Within GGA-PBEsol, B substituting for C in C (I41/amd) (under -1% of biaxial strain in the (001) plane, 3.12% B) is found to have a unit-cell parameter a of 2.490 angstrom, a unit-cell parameter c of 3.579 angstrom, a doped-site bond distance d_avg, averaged over the 4 nearest neighbours of 1.577 angstrom and a volume change per atom of 0.563 %. Within DFT-LDA, a freestanding sheet of PtS2 (P-3m1) (2-layer-thick film) is found to have a VBM depth below vacuum of 5.71 eV. A freestanding sheet of In4Te2SeS (Pm) (2-layer-thick film) was studied in PBE+D3(BJ), where its cleaving energy equals 0.30 J m⁻². B20 PtAl(001) surface (P2_13) (9.8 Å thick layer) was studied in r2SCAN+rVV10, where its WF equals 4.60 eV. Within r²SCAN, Sn-site In (InSn) in SnSiGe2 (R3m) (1 in every 7 substituted) (remark: doubtful: it includes the strain energy of another functional's geometry) is found to have a substitution energy of 0.25 eV. A neutral Ag interstitial in hcp Ag (P63/mmc) (36-atom cell, from the pure elements) was studied in MACE-MPA-0 (machine-learned potential), where its defect formation energy equals 3.17 eV. Within GGA-PBE, Se-site Br (BrSe) in SnGeSeTe (R3m) (Br doping level: 14.3%) is found to have a unit-cell parameter a of 4.260 angstrom, a unit-cell parameter c of 21.89 angstrom, a doped-site bond distance d_avg, averaged over the 6 nearest neighbours of 3.167 angstrom and a volume change per atom of 1.208 %. A sheet of CdZnCl2Br2 (Cm) (1 layer) was studied in SCAN (remark: doubtful: it includes the strain energy of another functional's geometry), where its E_f equals -1.18 eV/atom.